According to r2SCAN, GaHf4AsN2 (P-6m2) has a colour parameter L* of 77, a CIELAB a* of 3, a color parameter b* of -4 and a C* of 5.
According to r2SCAN, the Ba-Ru-Zn compound BaRuZn3 (Imma) has a colour parameter L* of 71, a CIELAB a* of 6, a color parameter b* of 10 and a C* of 12.